Calculated properties

## MgCu3Ga2 (P63/mmc), (10-10) facet, film thickness 10.8 Å
PBEsol results
mean density of states in a window of roughly ±0.2 eV centred on EF: 0.309 states/eV per atom